First-principles data

CsTlHgSe2 (P2/c, no. 13)
functional: r2SCAN+rVV10
mercury 5d band centre (filled states only, valence band top at zero): -7.07 eV
4p orbital population per Se atom (occupied states): 4.8
selenium 4p band centre (filled states only, valence band top at zero): -1.82 eV